First-principles data

B2GP-PLYP-D3(BJ)//ωB97X-D3(BJ) gives the loss of Cl⁻ from PtCl(CO) on gas-phase electron attachment to leave neutral Pt(CO) (remark: not checked against measurements; includes a large, rough spin-orbit shift) an E$_{th}$ (thermochemical, 0 K) of -0.53 eV.
HSE predicts that H_i defect in an MIM stack, Ru(0001)/a-Al$_{2}$O$_{3}$/Ru(0001) (9.0 Å from the electrode surface plane at interface 2, inside amorphous Al$_{2}$O$_{3}$, 10.5×10¹³ cm⁻²) (remark: one site in one model; includes a wider rearrangement of the stack; run without spin; only one void was searched; not checked against measurements) has a ΔE$_{f}$ at the gate-electrode Fermi level, H$_{2}$ molecules as reference of -0.49 eV.
transition-state theory on rev-vdW-DF2//r²SCAN+rVV10 gives the reaction F* + H* → HF(g) (recombinative desorption) at the two atoms of one dimer (Ge-F and Ge-H) on otherwise uncovered silicon (001) surface with 2×1 periodicity (periodic surface cell, 2.36 nm²) (remark: r2SCAN+rVV10 missed its lab check on barriers) a log10(k/s⁻¹) at 400 °C of 2.3, a log10(k/s⁻¹) at 600 °C of 4.8, a log10(k/s⁻¹) at 800 °C of 6.4 and a log10(k/s⁻¹) at 1000 °C of 7.5.
TASK gives Hf_Zn + H near the interface of amorphous Al$_{2}$O$_{3}$ on amorphous InGaZn$_{4}$O$_{7}$ (2.3 angstroms inside the InGaZn$_{4}$O$_{7}$ (amorphous) from interface 1) (remark: one site in one model; shallow levels aren't counted) a q(E$_{F}$ = E$_{VBM}$), a-InGaZn$_{4}$O$_{7}$ of 3 e and a most stable charge state when E$_{F}$ lies at the CBM of a-InGaZn$_{4}$O$_{7}$ of 1 e.
r²SCAN ΔSCF on r²SCAN+rVV10 geometries predicts that an S atom (bonded to 2 C, and to Ru of the surface) of intact adsorbed thiophene on Ru(0001) surface with a 1/4 ML p(2×2) oxygen adlayer in hcp hollow sites (coverage = 0.99/nm2) (remark: its lab check passed, but had no case like this; partly dissociated, with a bond stretched by over 18%; a bond of the surface opens) has a S 2p3/2 binding energy (referenced to the Fermi level, calibrated to one measured line) of 162.41 eV.
harmonic transition-state theory on optB88-vdW//rev-vdW-DF2 predicts that the reaction SiH2SiH2* → 2 SiH2* on Si-terminated TaSi2(10-12) (remark: the same calculation in rev-vdW-DF2 missed its lab check on barriers) has a log10 of the site-normalized backward rate constant in s⁻¹ at unit coverages, 300 °C of 9.6.
transition-state theory on CCSD(T)//PBE0-D3(BJ) gives the gas-phase reaction Rh(iPr-amd)(CO)2 + NH3 → Rh(NH2)(CO)2 + HiPr-amd (iPr-amd: N,N'-diisopropylacetamidinato) (remark: not checked against measurements; the saddle lies below the separated products; the barrier from the reactants' complex may be much higher) a common logarithm of the pseudo-unimolecular rate constant in s⁻¹ at 200 °C with the co-reactant at 100 Pa of -7.4, a common logarithm of the pseudo-unimolecular rate constant in s⁻¹ at 300 °C with the co-reactant at 100 Pa of -4.4 and a common logarithm of the pseudo-unimolecular rate constant in s⁻¹ at 400 °C with the co-reactant at 100 Pa of -2.3.
CCSD(T)//ωB97X-D3(BJ) predicts that the reaction Au(CO)(g) + e⁻ → Au⁺(g) + CO(g) + 2e⁻ (remark: not checked against measurements) has an E$_{th}$ (thermochemical, 0 K) of 9.70 eV.
rev-vdW-DF2 predicts that an ordered monolayer of the alkene C8H8 (Si-H* + R-CH=CH2 → Si-CH2CH2R*, R = phenyl) on (100)-oriented silicon (2x1 reconstruction, each dimer atom passivated by one hydrogen atom) (Γ = 3.38 molecules nm⁻², 2/cell) (remark: this kind of calculation missed its lab check; such changes were mostly too negative) has a change in work function after coating, taken as the vacuum-level step with band bending neglected of -0.48 eV.
r²SCAN+rVV10//rev-vdW-DF2 predicts that cyclo[CH(SiCl3)CHCHCHCH] adsorbed on Ru/Si-terminated CsCl-type RuSi(110) (remark: the same calculation in rev-vdW-DF2 missed its lab check) has an E$_{ad}$ (negative = bound) of -1.54 eV and a ΔE$_{form}$ (ref. HCl(g), SiH$_{4}$(g), CH$_{4}$(g), H$_{2}$(g)) of 2.54 eV.
ωB97M-V without VV10//ωB97X-D3(BJ) predicts that gaseous RuCl2Br (name: bromodichlororuthenium) has a μ of 0.27 D.
r²SCAN with a full core hole predicts that an O atom (neighbours Zn at 1.95 Å (which has 4 O), In at 2.05 Å (5 O), In at 2.11 Å (6 O)) in amorphous indium zinc oxide with an atomic In:Zn ratio of 1:1 (quenched structure 1, no defects, broadening of 1 eV, energy axis shifted so the ZnO peak matches experiment) (remark: such values missed their lab check; a learned potential made the glass) has a photon energy at which the O K-edge absorption cross section first reaches 0.25 Mb of 531.42 eV, a center of gravity of the O K-edge absorption from 528 to 548 eV of 538.63 eV, a photon energy of the 1st of 3 absorption maxima at the oxygen K edge of 533.2 eV, a photon energy of O K-edge absorption peak 2 of 3 of 537.5 eV and an energy of the 3rd of 3 absorption maxima at the oxygen K edge of 545.7 eV.
r²SCAN+rVV10 gives the reaction aniline → NHPh* + H* (dissociative adsorption) on bare W(110) (1.13 nm² cell) a zero-point energy correction to the activation energy from the adsorbed state of -0.20 eV, a ZPE correction to the transition state energy, referenced to the separated reactants of -0.26 eV, a zero-point vibrational energy (ZPVE) correction to the adsorption energy of the reactant before it reacts of -0.06 eV and a zero-point vibrational energy (ZPVE) correction to the reaction energy of the product relative to the separated reactants of -0.22 eV.
HSE06 ΔSCF on r²SCAN+rVV10 geometries predicts that a C atom (bonded to 3 H and C) of intact adsorbed acetic acid on OH-terminated amorphous Al$_{2}$O$_{3}$ (7.2 OH nm⁻²) (coverage = 0.90/nm2) (remark: one small patch, and a learned potential made the glass; the surface is metastable, as it has a lower form) has a C 1s core ionization energy (relative to the vacuum level of the surface with no adsorbate, calibrated using one experimental peak) of 291.29 eV.
r²SCAN on r²SCAN+rVV10 geometries gives an S atom (in C6H13S; bonded to C, and to 3 Mo of the surface) of reacted HexSH (split into C6H13S (on Mo) and H (on Mo)) on Mo(110), with half a layer of O in threefold hollows (2×1) (coverage 0.89 per nm²) (remark: other products may be lower) a Q$_{Bader}$ of S (ground state) of -0.50 e, a QTAIM charge of S in the presence of the core hole, including the hole's charge of -0.42 e and a core-hole-induced increase in the adsorbate's Bader electron count (overestimates CT) of 0.78.
HISS predicts that Ti incorporated on the Si sublattice in β-trisilicon tetranitride in P6$_{3}$/m, hexagonal (total magnetic moment 1 μB for q = -1 and 2 μB for q = -2) has a total mass-weighted distortion ΔQ (-1/-2) of 1.55 amu^½ Å and a largest atom displacement on changing charge state, -1/-2 of 0.16 angstrom.
r²SCAN ΔSCF on r²SCAN+rVV10 geometries gives a C atom (bonded to 3 H and N; C-N 1.45 Å; one of 2 alike) of intact adsorbed Ti(NMe2)4 on bare NiAl (110) substrate (coverage = 1.08/nm2) (remark: its lab check passed, but had no case like this; the hole is probably overscreened in this small cell; a charge-transfer final state, so the main line may lie higher) a C 1s binding energy (referenced to the Fermi level, calibrated to one measured line) of 286.44 eV.
rev-vdW-DF2 predicts that SiCl$_{4}$ adsorbed on the Si-terminated (10$\bar{1}$1) surface of hexagonal MoSi$_{2}$ has a maximum Cl-Si bond length within the adsorbate of 2.04 angstrom.
ωB97M-V//ωB97X-D3(BJ) predicts that the gas-phase electron-impact dissociative ionization Ni(CO)$_{3}$(NH$_{3}$) + e⁻ → NH$_{3}$⁺ + Ni(CO)$_{3}$ + 2e⁻ (remark: not checked against measurements) has an E$_{th}$ (thermochemical, 0 K) of 10.66 eV.
transition-state theory on r²SCAN+rVV10 predicts that MoO2Br2 adsorbed on amorphous WO$_{3}$, OH coverage 4.1 nm⁻² (native WOx model) (lateral cell area 1.46 nm², under 10 Pa of gas) (remark: not checked against measurements; one patch of a glass that a learned potential made) has a log10 of the equilibrium fractional coverage of the molecular (non-dissociated) precursor state at 250 °C, ignoring its reactions of -6.6.
r²SCAN on HSE06 geometries predicts that P incorporated on the Ga sublattice in ZB gallium monoarsenide (defect charge +1, electron spin 1/2, point symmetry close to C_3v) has a net unpaired spin on all arsenic atoms combined of 0.73 electrons, a net unpaired spin on all gallium atoms combined of 0.17 electrons and a net unpaired spin on all phosphorus atoms combined of 0.10 electrons.
rev-vdW-DF2//r²SCAN+rVV10 predicts that MoOCl4 adsorbed on a full inhibitor layer of ethanol (bound by EtOH → C2H5O* + ½ H2; 6.7 per nm²), less one molecule per cell, on clean (100) surface of TiN (simulation cell cross-section 1.78 nm²) (remark: not checked against measurements) has a molecular adsorption energy (negative if bound) of -2.04 eV.
HSE predicts that V_O defect in the interface region of a-HfO$_{2}$ on a-In$_{3}$GaZn$_{2}$O$_{8}$ (at a depth of 4.3 Å in amorphous HfO$_{2}$ from interface 2, 3-fold coordinated by Hf, E$_{F}$ = E$_{VBM}$ of a-In$_{3}$GaZn$_{2}$O$_{8}$, relative to molecular O$_{2}$) (remark: one site in one model; a lower structure may be missing; not checked against measurements) has an E^f (q = +2) of -2.14 eV.
r²SCAN-D4//ωB97X-D3(BJ) predicts that gaseous ScF2 (name: scandium difluoride) has an adiabatic ionisation potential (AIP) of 6.91 eV.
LAK ΔSCF on r²SCAN geometries predicts that an O atom (bonded to 1 Si at 1.65 Å and 1 Ta at 1.92 Å with an angle of 156°; 2.2 Å into the amorphous SiO2 from the electrode's outer plane) in a stack of TaN(001)–amorphous SiO$_{2}$–TaN(001) junction with O added at an areal density of 4.0 nm⁻² (remark: atoms' shifts narrowly missed their lab check; one small model of the interface; the shift's zero is unsure by a few tenths of an eV) has an O 1s BE shift (reference: mean peak position in amorphous SiO$_{2}$, 3–5.5 Å from the metal) of -1.37 eV.
a mean-field microkinetic model on optB88-vdW//rev-vdW-DF2 (worse than guessing on published processes) gives thermal ALD of WSi$_{2}$ on the Si-terminated (112) face of WSi$_{2}$ in its tetragonal structure (WF$_{6}$ pulse then SiH$_{2}$Cl$_{2}$ pulse) (doses: 10 Pa for 2 s then 100 Pa for 10 s, with 5 s purges) (remark: this model missed its lab check; some by-products' volatility is assumed; saturation is unsure, as dense layers rebuild the surface; no growth of WSi2; that may be false, as this functional puts deposition too far uphill; not yet steady) a net Si GPC at 200 °C of 0.00 atoms/nm² and a net W GPC at 200 °C of 0.010 atoms/nm².
optB88-vdW//rev-vdW-DF2 predicts that Al(N(CH3)2)2Cp adsorbed on Al-terminated RuAl(100) (remark: the same calculation in rev-vdW-DF2 missed its lab check on binding energies) has a harmonic free energy of adsorption at 10 Pa and 200 °C of -1.49 eV, a harmonic free energy of adsorption at 10 Pa and 300 °C of -1.13 eV and a harmonic free energy of adsorption at 10 Pa and 400 °C of -0.77 eV.
transition-state theory with Eckart tunneling on PBE0-D3(BJ)//ωB97X-D3(BJ) gives the gas-phase abstraction reaction of RhCl(PF3)2 with SiH3 to give Rh(PF3)2 and SiH3Cl (remark: not checked against measurements; in ωB97M-V at 300 °C it's limited by collisions, so only an upper bound; part of the path wasn't followed, so the barrier may be higher; overstated, as the saddle lies below the reactants) a log10 k$_{HPL}$ at 100 °C (k in cm³/molecule/s) of -9.4, a log10 k$_{HPL}$ at 200 °C (k in cm³/molecule/s) of -9.3, a log10 k$_{HPL}$ at 300 °C (k in cm³/molecule/s) of -9.3 and a log10 k$_{HPL}$ at 400 °C (k in cm³/molecule/s) of -9.3.
scalar-relativistic Hartree-Fock gives an isolated pair of neutral C and Re atoms (lowest electronic state found, relative to the separate atoms) (remark: not checked against measurements; lacks spin-orbit coupling, which matters here) an interaction energy ΔE$_{int}$ at 1.4 Å of 1.768 eV and an interaction energy ΔE$_{int}$ at 1.5 Å of -0.198 eV.
LAK ΔSCF on r²SCAN geometries predicts that an O atom (neighbours Ga at 1.80 Å (which has 4 O), Zn at 1.96 Å (4 O), Zn at 1.96 Å (4 O)) in amorphous In-Ga-Zn oxide (In:Ga:Zn = 1:1:2) (defect-free, quenched sample 2) (remark: not checked against measurements; a learned potential made the glass) has an O 1s core-level binding energy shift relative to the O average in the defect-free film of -0.03 eV.
r²SCAN predicts that a Zn atom (bonded to 4 O; 3.97 Å from the defect) at an O vacancy (charge 0; the missing O was bonded to 1 In, 1 Ga and 2 Zn; nearest metals Ga at 1.6 Å, Zn at 1.7 Å, In at 2.4 Å, Zn at 2.6 Å and Zn at 3.3 Å) in a-In–Ga–Zn–O with cation ratio In:Ga:Zn = 1:1:4 (remark: such values missed their lab check; a learned potential made the glass) has a ⁶⁷Zn quadrupolar coupling constant C_Q of -14.9 MHz and a quadrupolar asymmetry parameter η$_{Q}$ of 0.74.
r²SCAN gives a Zn atom (neighbours O at 1.86, 1.92 and 1.95 Å; nearest metal Zn at 2.73 Å; 2.51 Å from the defect) at an O vacancy (charge +2; the missing O was bonded to 4 Zn; nearest metals Zn at 2.1 Å, Zn at 2.4 Å, Zn at 2.5 Å, Zn at 2.9 Å and Ga at 3.0 Å) in amorphous gallium zinc oxide with an atomic Ga:Zn ratio of 1:2 (remark: such values missed their lab check; a learned potential made the glass; includes a lasting rearrangement of the glass) a ⁶⁷Zn quadrupolar coupling constant C_Q of 47.5 MHz and a quadrupolar asymmetry parameter η$_{Q}$ of 0.44.